Computed values

| formula | case | theory | greatest force pulling the MgF2 back [eV/Å] | rise of the MgF2 at the greatest force [Å] | angle of its flight from the normal (as the MgF2 comes clear) [degrees] | kinetic energy of its lateral motion (as the MgF2 comes clear) [eV] | kinetic energy of its rotation and vibration (as the MgF2 comes clear) [eV] | kinetic energy of the slab (as the MgF2 comes clear) [eV] |
|---|---|---|---|---|---|---|---|---|
| initially bare MgO(100), then modified (O replaced by 2 F: 0.7 per nm²) | recoil ejection of MgF2 from the surface, kick along the outward normal to the group MgF2 as a whole with ligands that it shared with its neighbours, which has 4 Mg-O and 5 F-Mg bonds to the surface and whose Mg lies 1.41 Å below the highest atom, 1.41 nm² cell at 0 K, one trajectory after a recoil of 11.7 eV | r2SCAN molecular dynamics | 4.69 | 1.30 | 17 | 0.05 | 0.41 | 1.04 |